Calculated properties

- amorphous organosilicate dielectric (SiCOH) averaging 0.67 methyl groups per silicon atom (simulated as Si27C18O45H54), one N2 molecule, TS geometry at one supercell's bottleneck, centred 1.83 Å from the nearest atom of the empty host, with a closest N–H contact of 2.52 Å: r2SCAN+rVV10 (remark: the glass is a bond-switching model; one of the path's saddles is unconfirmed, so the barrier may be too low; the top is approximate, as no saddle converged) atoms-in-molecules (AIM) net molecular charge -0.02 e, length of the intramolecular bond (r_intra) 1.112 Å, max. atomic displ. (host atoms) 0.97 Å, glass-network distortion energy ΔE_dist 0.27 eV
- HfSiO4 in non-crystalline form, one H2O molecule, lowest-energy interstitial site of one cell, centre 2.5 Å from the nearest pristine host atom, shortest contact with the host H···O 1.63 Å, static configuration: r2SCAN+rVV10 (remark: a learned potential made the glass; for the intact gas, which may also react with the glass) atoms-in-molecules (AIM) net molecular charge 0.02 e, length of the molecule's longest bond 0.993 Å, max. atomic displ. (host atoms) 0.28 Å, glass-network distortion energy ΔE_dist 0.32 eV
- Si32P4O74 supercell representing PSG with Si/P = 8, one H2 molecule, saddle point at the diffusion bottleneck in one simulation cell, ring of 9 Si + 1 P + 10 O, center 2.29 Å from the nearest unperturbed host atom, closest contact d(H–O) = 2.24 Å: r2SCAN+rVV10 (remark: the glass is a bond-switching model) atoms-in-molecules (AIM) net molecular charge 0.00 e, length of the intramolecular bond (r_intra) 0.741 Å, max. atomic displ. (host atoms) 0.25 Å, glass-network distortion energy ΔE_dist 0.09 eV
- organosilicate glass (SiCOH) with one methyl group to three Si (modelled as Si30C10O55H30), one CH4 molecule, at one cell's lowest site, centred 2.38 Å from the nearest atom of the undisturbed glass, closest contact H to H 2.27 Å, at rest: r2SCAN+rVV10 (remark: the glass is a bond-switching model) atoms-in-molecules (AIM) net molecular charge 0.01 e, length of the molecule's longest bond 1.093 Å, max. atomic displ. (host atoms) 0.48 Å, glass-network distortion energy ΔE_dist 0.02 eV
- a-SiCN:H with 21 at.% H (modeled as Si46N32C26H28), one H2 molecule, transition-state geometry, bottleneck of one supercell, Si6C3N3 ring, centered 1.46 Å from the nearest atom of the pristine host, shortest guest–host distance 1.81 Å for H···H: r2SCAN+rVV10 (remark: the glass is a bond-switching model; for the intact gas, which may also react with the glass) atoms-in-molecules (AIM) net molecular charge -0.04 e, length of the intramolecular bond (r_intra) 0.740 Å, max. atomic displ. (host atoms) 0.34 Å, glass-network distortion energy ΔE_dist 0.45 eV
- regular-density glassy SiO2 (structure created by bond switching), one H2O molecule, lowest-energy interstitial site of one cell, centre 2.11 Å from the nearest pristine host atom, shortest contact with the host H···O 1.83 Å, static configuration: r2SCAN+rVV10 (remark: the glass is a bond-switching model) atoms-in-molecules (AIM) net molecular charge 0.01 e, length of the molecule's longest bond 0.985 Å, max. atomic displ. (host atoms) 0.39 Å, glass-network distortion energy ΔE_dist 1.52 eV
- methyl-terminated OSG (SiCOH) with Me/Si = 1.0 (Si22C22O33H66 cell), one CO2 molecule, TS geometry at one supercell's bottleneck, centred 0.97 Å from the nearest atom of the empty host, with a closest O–H contact of 2.51 Å: r2SCAN+rVV10 (remark: the glass is a bond-switching model; a lower path may be missing) atoms-in-molecules (AIM) net molecular charge -0.04 e, length of the molecule's longest bond 1.171 Å, max. atomic displ. (host atoms) 2.24 Å, glass-network distortion energy ΔE_dist 0.29 eV
- amorphous SiC:H dielectric whose H atomic fraction is 42% (represented by Si40C44H60), one NO molecule, lowest-energy interstitial site of one cell, centre 2.18 Å from the nearest pristine host atom, shortest contact with the host O···H 1.96 Å, static configuration: r2SCAN+rVV10 (remark: the glass is a bond-switching model; the search can miss sites where the gas takes an electron or reacts) atoms-in-molecules (AIM) net molecular charge -0.14 e, ratio of the molecule's spin magnetic moment to its gas-phase value 0.96, length of the intramolecular bond (r_intra) 1.174 Å, max. atomic displ. (host atoms) 0.16 Å, glass-network distortion energy ΔE_dist 0.07 eV
- amorphous Si42C10O64 cell representing H-free SiOC with 9 at.% C, one NO molecule, lowest-energy interstitial site of one cell, centre 2.91 Å from the nearest pristine host atom, shortest contact with the host N···O 2.97 Å, static configuration: r2SCAN+rVV10 (remark: the glass is a bond-switching model; the search can miss sites where the gas takes an electron or reacts) atoms-in-molecules (AIM) net molecular charge 0.00 e, ratio of the molecule's spin magnetic moment to its gas-phase value 0.97, length of the intramolecular bond (r_intra) 1.164 Å, max. atomic displ. (host atoms) 0.07 Å, glass-network distortion energy ΔE_dist 0.01 eV
- a-C:H with 36 at.% H (modeled as C96H54), one NH3 molecule, at one cell's bottleneck, in a ring of 27 C atoms, centred 1.45 Å from the nearest atom of the undisturbed glass, closest contact H to H 1.68 Å, at the transition state: r2SCAN+rVV10 (remark: the glass is a bond-switching model; for the intact gas, which may also react with the glass) atoms-in-molecules (AIM) net molecular charge 0.01 e, length of the molecule's longest bond 1.015 Å, max. atomic displ. (host atoms) 0.97 Å, glass-network distortion energy ΔE_dist 0.83 eV
- non-crystalline SiO2 with 1 mol of OH per 6 mol of Si (simulation cell Si36O75H6), one HF molecule, at the top of the barrier for crossing a ring of 13 Si and 13 O at one periodic cell's bottleneck, centred 2.08 Å from the nearest atom of the undisturbed structure, closest gas–glass contact H–O 1.59 Å: r2SCAN+rVV10 (remark: the glass is a bond-switching model) atoms-in-molecules (AIM) net molecular charge -0.04 e, length of the intramolecular bond (r_intra) 0.961 Å, max. atomic displ. (host atoms) 0.92 Å, glass-network distortion energy ΔE_dist 0.27 eV
- borophosphosilicate glass with three B and two P to 14 Si (modelled as Si28B6P4O75), one CO molecule, at one cell's bottleneck, in a ring of 5 Si, 1 B, 1 P and 7 O atoms, centred 2.03 Å from the nearest atom of the undisturbed glass, closest contact C to O 2.41 Å, at the transition state: r2SCAN+rVV10 (remark: the glass is a bond-switching model) atoms-in-molecules (AIM) net molecular charge -0.03 e, length of the intramolecular bond (r_intra) 1.143 Å, max. atomic displ. (host atoms) 0.49 Å, glass-network distortion energy ΔE_dist 0.32 eV